Calculated properties

## PtHf11S24 in P-31m, temperature: 300
Boltzmann equation in PET-OMAD, on a structure that the potential relaxed and DFT didn't results
four-phonon scattering rate normalized to the total rate for heat-carrying phonons at 300 K (BTE with MLP force constants): 8.6 %
phonon MFP at 50% of cumulative κ_L at 300 K from the Boltzmann transport equation with an MLIP: 38.4 nm
phonon thermal conductivity along a at 300 K from the BTE with MLIP force constants: 2.99 W m-1 K-1
lattice thermal conductivity along the b axis at 300 K from the Boltzmann transport equation with a machine-learning potential: 2.99 W m-1 K-1
phonon thermal conductivity along the c axis at 300 K from the BTE with an ML potential: 0.98 W m-1 K-1

## ordered Ga0.75Al1.25O3 in Cm, temperature: 300
Boltzmann equation in PET-MAD, on a structure that the potential relaxed and DFT didn't results
four-phonon scattering rate normalized to the total rate for heat-carrying phonons at 300 K (BTE with MLP force constants): 2.8 %
phonon MFP at 50% of cumulative κ_L at 300 K from the Boltzmann transport equation with an MLIP: 53.4 nm
phonon thermal conductivity along a at 300 K from the BTE with MLIP force constants: 11.85 W m-1 K-1
lattice thermal conductivity along the b axis at 300 K from the Boltzmann transport equation with a machine-learning potential: 28.37 W m-1 K-1
phonon thermal conductivity along the c axis at 300 K from the BTE with an ML potential: 15.54 W m-1 K-1